Calculated properties

compound & symmetry & system & method & remark & formation energy [eV] \\
\hline
cubic GaZnCoRh & F4̄3m & neutral Ga vacancy, 32-atom cell, from the pure elements & SOGGA11 & doubtful & 2.94 \\
Ag5SnSe6 & C2/m & neutral Se-on-Ag antisite (site 3 of 3), 36-atom cell, from the pure elements & r2SCAN meta-GGA & - & 0.62 \\
monoclinic Cr₅KS₈ & C2/m & neutral interstitial K, 28-atom cell, from the pure elements & HSE06 hybrid DFT & not the ground state; doubtful: it includes the strain energy of another functional's geometry & 0.78 \\
Sc2Pd2Ga & Immm & neutral Pd vacancy, 30-atom cell, from the pure elements & r2SCAN meta-GGA & - & 2.14 \\
monoclinic Ni₈Co₄Y & C2/m & neutral Co vacancy, 26-atom cell, from the pure elements & MACE-MPA-0 (machine-learned potential) & - & 1.16 \\
monoclinic AuPd₆Sb₂ & C2/m & neutral Au vacancy, 36-atom cell, from the pure elements & DFT (PBEsol) & - & 0.01 \\
tetragonal BiPd₅As & P4/mmm & neutral Bi antisite on the As site, 28-atom cell, from the pure elements & DFT-LDA & - & 1.57 \\
tetragonal SnGa₂La₅ & I4/mcm & neutral Ga antisite on the Sn site, 32-atom cell, from the pure elements & DFT (PBEsol) & - & 0.78 \\
monoclinic Ge₃Sb₂Se₂Te₄ & Cm & neutral Se antisite on the Sb site (site 2 of 2), 33-atom cell, from the pure elements & HSE06 hybrid DFT & doubtful: it includes the strain energy of another functional's geometry & 1.02 \\
trigonal TlGeVCl₆ & P312 & neutral interstitial Li atom, 27-atom cell, from the pure elements & HSE06 hybrid DFT & doubtful: it includes the strain energy of another functional's geometry & -1.99 \\
monoclinic GaIn₆ScN₈ & C2/m & neutral Sc antisite on the In site (site 3 of 3), 32-atom cell, from the pure elements & DFT (PBEsol) & - & -4.26 \\
NbRu3Ge2 & P4/mmm & neutral Ru vacancy (13-fold site), 24-atom cell, from the pure elements & DFT (PBEsol) & - & 1.75 \\
Sc2Au2Zn3 & C2/m & neutral Sc-on-Zn antisite (6-fold site), 28-atom cell, from the pure elements & PET-OMat-S (machine-learned potential) & - & 0.01 \\
HfFe2Ge & Fm-3m & neutral Fe vacancy, 32-atom cell, from the pure elements & rMS-RPBEl & doubtful: it includes the strain energy of another functional's geometry & 1.39 \\
rhombohedral HgCd₆Se₇ & R3m & neutral Se vacancy (site 1 of 7), 42-atom cell, from the pure elements & r2SCAN+D3(BJ) & - & 3.00 \\
orthorhombic MoWV₁₄ & Cmmm & neutral vanadium vacancy (site 5 of 6), 32-atom cell, from the pure elements & DFT (PBEsol) & - & 3.09 \\
monoclinic Mo₅Ta₁₁ & Pm & neutral Mo antisite on the Ta site (site 2 of 8), 32-atom cell, Ta-rich & r2SCAN meta-GGA & - & -0.15 \\
monoclinic NiLa₂GeO₆ & C2/m & neutral La vacancy, 30-atom cell, from the pure elements & HSE06 hybrid DFT & not the ground state; doubtful: it includes the strain energy of another functional's geometry & 13.10 \\
monoclinic CaH₄SeO₆ & C2/c & neutral H vacancy (site 1 of 2), 24-atom cell, from the pure elements & LAK & doubtful: it includes the strain energy of another functional's geometry & 3.21 \\
rhombohedral CrMo₇ & R3̄m & neutral Mo vacancy (site 1 of 3), 32-atom cell, Cr-rich & DFT-LDA & doubtful: it includes the strain energy of another functional's geometry & 3.33 \\
rhombohedral In₄Y₃ & R3̄ & neutral interstitial B atom, 28-atom cell, Y-rich & r2SCAN+SOC & doubtful: it includes the strain energy of another functional's geometry & 1.22 \\
hexagonal Cu₃Au & P6₃/mmc & neutral Cu vacancy, 24-atom cell, Au-rich & DFT-LDA & doubtful: it includes the strain energy of another functional's geometry & 1.50 \\
hexagonal WV₂CrN₄ & P6̄m2 & neutral W antisite on the Cr site, 32-atom cell, from the pure elements & HSE06 hybrid DFT & doubtful: it includes the strain energy of another functional's geometry & -1.10 \\
InBi₃Sb₂Te₉ & - & neutral Te vacancy (site 7 of 9) in a sheet, 30-atom cell, from the pure elements & r2SCAN meta-GGA & - & 1.44 \\